Simulation summary

Formula, Symmetry, System, Theory, Remark, Result
coordination change from octahedral [GeCl5(H2O)]⁻ to trigonal bipyramidal [GeCl5]⁻ in aqueous medium (spin multiplicity 1 for both), -, liquid water as the balancing species, ωB97M-V/SMD//B3LYP-D4 with 12 explicit outer waters and a learned potential's vibrations, not checked against measurements; unsure by about 10 kJ/mol, standard Gibbs free energy change at 25 °C 11.0 kJ mol⁻¹
the aqueous cleavage of the Ti-N bond of Ti(OH)3-NHTi(OH)3 (a cluster model of the oxidised surface of a nitride of Ti) by HF, -, "3 further explicit waters, etchant at 1 mol/L, a path on which the metal first binds the new group", r²SCAN-D4/SMD//B3LYP-D4, "this method missed its lab check; the change with temperature is unreliable; the metal has fewer neighbors than in many solids, so may react far more easily than its film; the metal may hold too few waters; ωB97M-V's barriers on metals are below measured ones; forms with a further bridge, which can be much lower, were left out", log10 of the pseudo-first-order Eyring rate constant per bond in s⁻¹ at 80 °C and 1 mol/L etchant 10.7
gaseous MoOCl⁺, -, "triplet, cation of: chlorooxomolybdenum", B2GP-PLYP-D3(BJ)//ωB97X-D3(BJ), "the singlet is spin-contaminated, so the true gap is probably about twice this", E(singlet) − E(triplet) 0.26 eV
the reaction CH3O* → HCHO* + H* on Cu(111), -, -, optB88-vdW//rev-vdW-DF2, not checked against measurements, "surface reaction energy ΔE, each adsorbate in its own cell 1.00 eV"
amorphous In2O3, -, "In atom (bonded to 5 O; to 6 O without the defect; 2.47 Å from the defect) at an O vacancy holding one H (charge -1; as H on metal; the missing O was bonded to 3 In; nearest metals In at 2.1 Å, In at 2.4 Å, In at 2.5 Å, In at 3.2 Å and In at 3.6 Å)", HSE06 on r²SCAN geometries, "such values missed their lab check, which had only other elements; a learned potential made the glass; it may ionize in a larger cell; metals trap two of the electrons, and in HSE06 such forms are almost never as stable as charge +1; includes a lasting rearrangement of the glass; the sign means little, as η is near 1", ¹¹⁵In C_Q -251 MHz
antiparallel 2L SnSe2 at the AbC AcB → AbC BaC sliding midpoint, -, "stacking read from the bottom up, capitals denote anions, perpendicular displacement field D/ε0, positive from bottom to top, ions clamped", r²SCAN+rVV10, not checked against measurements, energy difference relative to the AbC AcB configuration under an applied vertical field of 2 V/nm 19.81 meV per unit cell
Mo(110)/7 ML Ru(0001)/Mo(110) (bcc/hcp/bcc) stack, -, "bottom-to-top order, 14:15:14 commensurate interface supercell (surface cells per layer), max. strain 1.8%, layer-to-layer twist of close-packed rows 11°, then 11°", PBEsol + Landauer transport, the same calculation in r2SCAN missed its lab check on sharp joins of pure metals; an idealized interface, "RA product 1.44 fΩ m²; ⟨R⟩, average electron reflection probability 63.5 %; Landauer conductance per unit cross-sectional area 0.4418 ×10¹⁵ S/m²"
Rh, Fm-3m, "Nb migration by the vacancy mechanism, path: the lowest for long-range travel, on Rh's site, paired with a vacancy of Rh", RPBE, a rival form or path lies close; the same calculation in PBEsol missed its lab check, "ΔVm (> 0 if the migration barrier rises under compression) 3.2 Å3; lowest slope of migration energy vs. tensile biaxial strain in the (111) plane among hop orientations -90 meV/%; strain derivative of the migration barrier for biaxial strain in the (111) plane (tensile positive), maximum over orientations -50 meV/%; minimum strain derivative of the migration barrier over orientations, uniaxial stress along [100] (tensile strain positive) -122 meV/%; max. dE_m/dε over orientations (uniaxial stress ∥ [100], tensile ε > 0) 46 meV/%"
Si2=N• dangling bond near the Si3N4/polar Al0.25Ga0.75N interfaces, -, "5.2 Å into the amorphous Si3N4 from interface 1, the metal face, (0001), of Al0.25Ga0.75N against Si3N4, total charge 0, reaction: N• + H2 → N-H + H", LC-ωPBE, one path at one site in one model; not checked against measurements, "energy of the initial state with respect to the neutral dangling bond plus free H2 0.43 eV; energy at the top of the minimum-energy path relative to the unreacted neutral dangling bond and isolated H2 1.15 eV; final-state energy, EFS, with the bare neutral dangling bond and H2 in the gas phase as the energy zero 0.13 eV; reaction energy at infinite separation of reactants and products -0.06 eV"
diamond cubic elemental silicon, -, "vacancy-C pair (Vac_Si–C_Si), charge +1, spin 1/2, about C3v symmetry, nucleus: Si with 4 Si at 2.35 to 2.38 Å, 3.4 Å from the atom with the most spin, mean of 3 alike", DD-PBE0 on HSE06 geometries, sensitive to the k-mesh; the isotropic part lacks core polarization, ²⁹Si isotropic hyperfine coupling constant -27.3 MHz; ²⁹Si anisotropic HFCC A_aniso (A∥ = A_iso + 2A_aniso) -6.56 MHz
disilicon dinitride oxide (Si2N2O), Cmc21, "interstitial Mg diffusion, path: the lowest for long-range travel along one line, charge +2", HSE, not checked against measurements, "lowest eigenvalue of the saddle-point elastic dipole tensor relative to the orientation-averaged ground state (positive for lattice expansion) 1.8 eV; middle eigenvalue of ΔP = P_saddle − ⟨P_ground state⟩, with ⟨ ⟩ the average over orientations (positive for lattice expansion) 7.9 eV; largest eigenvalue of ΔPij = Pij(saddle) − ⟨Pij(ground state)⟩ averaged over orientations (positive for lattice expansion) 13.7 eV"
amorphous SiBCN with 8% H (modelled as Si28B24N54C8H10), -, "reaction B-C + NH3 → B-NH2 + H-C of one molecule with one B-C bond, at one 1.57 Å bond picked as typical, with the attacked B bonded to 2 N and 1 C, and the leaving C to 2 B and 2 Si at angles of 108°, 113° and 114° to the bond, in the product", r²SCAN+rVV10, the glass is a bond-switching model, Bader charge on B at the site of attack 2.27 e; net Bader charge on the departing C -2.11 e; Bader charge of the molecule-derived N -1.61 e; Bader charge of the transferred hydrogen -0.01 e
a-Si3N4 with F and NH after structural rearrangement, -, "one impact of a neutral 25 eV Ar atom, incident along the normal, aimed at a point 0.1 Å from the highest Si atom, on a line that passes 0.69 Å from F 0.6 Å above the top and 0.10 Å from Si 0.8 Å below the top, slab at 0 K, depths below the host's highest atom, negative above it", r²SCAN molecular dynamics, "one trajectory, not a mean; a learned potential made the glass", slab kinetic energy at 1.2 fs 0.00 eV; slab kinetic energy at 7.1 fs 0.00 eV; slab kinetic energy at 13.1 fs 0.07 eV; slab kinetic energy at 19.7 fs 3.32 eV; slab kinetic energy at 29.1 fs 13.62 eV; slab kinetic energy at 42.2 fs 8.67 eV
intermediate species in the vapor-phase ligand exchange of Ta(CH3)3Cl2 with AlH3 producing TaH(CH3)3Cl and AlH2Cl, -, "spin multiplicity 1, containing both the breaking and the forming bonds", ωB97X-D3(BJ), -, d(Al–Cl) for the bond formed by the reaction 2.23 Å; Al-Cl Mayer bond order (bond formed by the reaction) 0.73
OH⁻ attack on a GeH2(SiH3)-SiH3 cluster representing SiGe with Ge–Si bond rupture in aqueous medium, -, "reactants plus 3 explicit H2O, etchant conc. 1 M, direct non-adduct route", LC-ωPBE-D3(BJ)/SMD//B3LYP-D4, "this method missed its lab check; no saddle was found, so a constrained structure stands in for it", "ΔG_TS1 vs. isolated reactants (Ge-O forms, Ge-Si breaks, H transfer, 25 °C) 135.7 kJ mol⁻¹"
CH3CHC adsorbed on Mo(110), -, -, optB88-vdW//rev-vdW-DF2, "the same calculation in rev-vdW-DF2 missed its lab check; some starts fell apart, so it may be short-lived", ΔE_form (ref. CH4(g) and H2(g)) 1.80 eV
isolated neutral I–W atom pair, -, "lowest electronic state obtained, classical binary collision, repulsive part of the potential only, energy in the centre-of-mass frame", scalar-relativistic ωB97M-V, not checked against measurements, momentum transfer cross-section σmt at a collision energy of 100 eV 5.88 Å²; momentum transfer cross-section σmt at a collision energy of 300 eV 3.77 Å²; momentum transfer cross-section σmt at a collision energy of 1000 eV 2.14 Å²; momentum transfer cross-section σmt at a collision energy of 3000 eV 1.20 Å²
gas-phase dissociative ionization e⁻ + MoCpH(CO)2 → MoCp(CO)2 + H⁺ + 2 e⁻, -, -, B2GP-PLYP-D3(BJ)//ωB97X-D3(BJ), not checked against measurements; a ground state's spin is unsure, thermochemical threshold Eth(0 K) 16.24 eV
the gas-phase dissociative electron attachment e⁻ + IrH2Cl → IrH2 + Cl⁻, -, -, ωB97M-V//ωB97X-D3(BJ), not checked against measurements, thermochemical threshold Eth(0 K) -0.17 eV
isolated neutral Re–Au atom pair, -, lowest electronic state identified, scalar-relativistic r²SCAN, -, highest occupied molecular orbital (HOMO) energy at r = 1.6 Å -4.03 eV; highest occupied molecular orbital (HOMO) energy at r = 1.8 Å -4.02 eV; highest occupied molecular orbital (HOMO) energy at r = 2 Å -4.01 eV; highest occupied molecular orbital (HOMO) energy at r = 2.2 Å -4.43 eV; highest occupied molecular orbital (HOMO) energy at r = 2.4 Å -4.71 eV
otherwise clean GaN(10-10) surface, -, "reaction In(CH3)3(g) + NH2* → NH(In(CH3)2)* + CH4(g) (exchange with a surface group; the two bonds swap partners) at a surface Ga atom, H adsorbed on a neighbouring N atom, 1.32 nm² slab cell", r²SCAN+rVV10, not checked against measurements; a lower path may exist; other bonds change too, activation energy relative to the initial point of the path 2.02 eV; relative energy of the transition state (zero = separated reactants) -0.03 eV; reverse barrier from the adsorbed products 2.46 eV
"amorphous multicomponent oxide with In, Ga and Zn cations in a mole ratio of 5:1:3", -, "O atom (bonded to 4 In and 1 Zn; to 3 In and 1 Zn without the defect; 3.00 Å from the defect) at interstitial H (charge -1; as H on metal; nearest metals In at 1.8 Å, Ga at 2.0 Å, Ga at 2.6 Å, Zn at 2.8 Å and In at 3.4 Å)", LAK on r²SCAN geometries, such values missed their lab check; a learned potential made the glass; usually not the lowest form at this charge, ¹⁷O C_Q 3.08 MHz
reaction IrClBr2(g) + e⁻ → IrClBr(g) + Br⁻(g), -, -, r²SCAN-D4//ωB97X-D3(BJ), not checked against measurements, thermochemical threshold Eth(0 K) -1.02 eV
aqueous scission of the silicon–oxygen bond in Si(OH)3-OSiF3 (a molecular model for SiO2) by HF in the presence of H3O⁺, -, associative route in 1 M pre-associated etchant with 3 extra explicit solvent waters, LC-ωPBE-D3(BJ)/SMD//B3LYP-D4, this method missed its lab check, Gibbs free energy of the reactant complex relative to the separated reactants at 25 °C 29.8 kJ mol⁻¹; activation free energy ΔG‡ from the isolated reactants to TS1 at 25 °C (H transfer with formation of the Si-F bond) 51.7 kJ mol⁻¹; Gibbs energy of the addition intermediate at 25 °C measured from the isolated reactants 23.6 kJ mol⁻¹; Gibbs free energy of TS2 (Si–O bond cleavage with H transfer) relative to the separated reactants at 25 °C 42.8 kJ mol⁻¹; ΔG of the product complex vs. separated reactants (25 °C) 20.1 kJ mol⁻¹